Compound & Space group & Case & Method & Remark & Isotropic ²⁹Si hyperfine coupling a [MHz] & Axial ²⁹Si hyperfine coupling b (A∥ = a + 2b) [MHz] \\
\hline
silicon & - & interstitial Ir, charge 0, spin 1/2, about Cs symmetry, nucleus: Si with 4 Si at 2.35 to 2.36 Å, 8.12 Å from the atom with the most spin, mean of 2 alike & DD-PBE0 on HSE06 geometries & the isotropic part lacks core polarization & -12.6 & -1.46 \\
3C-silicon carbide & - & interstitial N, 3C polytype, charge +2, spin 1/2, about C2v symmetry, nucleus: Si with 4 C at 1.86 to 1.89 Å, 5.3 Å from the atom with the most spin, mean of 4 alike & r2SCAN on HSE06 geometries & the isotropic part lacks core polarization & -6.42 & -1.12 \\
α-quartz silica & P3₂21 & As on the Si site complexed with N on the O site, charge +1, spin 1/2, about C1 symmetry, nucleus: Si with 3 O at 1.59 to 1.60 Å and 1 N at 1.76 Å, 1.76 Å from the atom with the most spin & r2SCAN on HSE06 geometries & the isotropic part lacks core polarization & 33.0 & -0.17 \\
beta-silicon nitride & P6₃/m & N monovacancy complexed with a Si monovacancy, charge 0, spin 1/2, on the N site with 3 Si at a mean 1.73 Å, about Cs symmetry, nucleus: Si with 4 N at 1.62 to 1.78 Å, 3.39 Å from the atom with the most spin, mean of 2 alike & HSE06 & the isotropic part lacks core polarization & 3.48 & -0.34 \\